Computed values

According to GGA-PBE, the orthorhombic TiLaSi2 (010) surface (#26) (slab thickness = 18.9 Å) has a surface energy of 0.98 J/m2.

At the GGA-PBEsol level, the rhombohedral AgLiCl2 (11-20) surface (#160) (slab thickness = 4.0 Å) shows a surface energy of 0.13 J/m2.

According to r²SCAN, the orthorhombic Si2CGe (100) surface (#31) (slab thickness = 6.7 Å) (remark: doubtful: it includes the strain energy of another functional's geometry) has a surface energy of 0.78 J/m2.

At the GGA-PBE level, the hexagonal iron germanide (10-10) surface (slab thickness = 15.8 Å) shows a surface energy of 1.33 J/m2.